Computed values

- gas-phase abstraction reaction of ReF6 with SiCl3 to give ReF5 and SiCl3F: ωB97X-D3(BJ) reacting Re-F bond length in reactant 1 1.82 angstrom, Mayer bond order in reactant 1 of the Re–F bond involved in the reaction 1.07, Hirshfeld charge of Re in the first reactant 0.92 e
- gas-phase ligand exchange via proton transfer ReF6 + (CH3)2NNH2 → Re(CH3N(CH3)NH)F5 + HF: ωB97X-D3(BJ) reacting Re-F bond length in reactant 1 1.82 angstrom, Mayer bond order in reactant 1 of the Re–F bond involved in the reaction 1.07, Hirshfeld charge of Re in the first reactant 0.92 e, reacting H-N bond distance in reactant 2 1.01 angstrom, second-reactant Mayer bond order for the H–N bond that undergoes reaction 0.99